DFT results

r²SCAN+rVV10 run on Q³ α-cristobalite SiO2(101) surface (4.9 SiOH nm⁻²), loss peak (mostly the bend of OH bonded to Hf and Si) in the infrared difference spectrum (after less before, reacting groups only, field normal to the surface, 20 cm-1 line width) of the step O-HfCl3* + MeOH → O-HfCl2(OMe)* + HCl (earlier: HfCl4 binds at O-H and loses Cl as HCl), 1.6 nm² cell (remark: not checked against measurements; the product may have lower forms) finished: IR intensity loss per cell (equivalent single line of the same peak height) = 89 km/mol
transition-state theory on RPBE with r²SCAN+rVV10's prefactor run on Si adatom on Mg(0001) (remark: the same calculation in r2SCAN+rVV10 missed its lab check on barriers; the prefactor is assumed, and may be tenfold off) finished: per-path rate constant for adatom exchange with a surface atom at 25 °C = 2.8e+08 s⁻¹, per-path rate constant for adatom exchange with a surface atom at 100 °C = 2e+09 s⁻¹, per-path rate constant for adatom exchange with a surface atom at 250 °C = 1.9e+10 s⁻¹, per-path rate constant for adatom exchange with a surface atom at 400 °C = 6.7e+10 s⁻¹